First-principles data

InGa4PSb4 (#82) by MACE-MPA-0 (machine-learned potential) → formation energy -0.18 eV/atom
GdAlH6 (#166) by SevenNet-l3i5 (machine-learned potential) → cell volume per atom 8.6 Å³/atom